DFT results

- C30H18 (P21/c), P = 6 GPa: LDA (remark: doubtful) hole mass (harmonic mean over directions) 0.758 m_e
- ScIn2AlN4 (P4/mmm): SCAN hole mass (harmonic mean over directions) 0.449 m_e